Simulation summary

r2SCAN meta-GGA gives the germanium–vacancy complex (Ge_{La}–v_{O}) in hexagonal La2O3 (net charge +3, on 6-fold O (O–La distance 2.73 Å) and 4-fold O (O–La distances 2.37 to 2.45 Å) sites) a Bader charge of La (one atom 3.5 Å from the defect's centre) of 2.11 e, a Bader charge of La (one atom 3.7 Å from the defect's centre) of 2.09 e, a Bader charge of O (one atom 3.8 Å from the defect's centre) of -1.38 e, a Bader charge of La (one atom 3.9 Å from the defect's centre) of 2.10 e, a Bader charge of O (one atom 4.3 Å from the defect's centre) of -1.37 e and a Bader charge of O (one atom 4.6 Å from the defect's centre) of -1.34 e.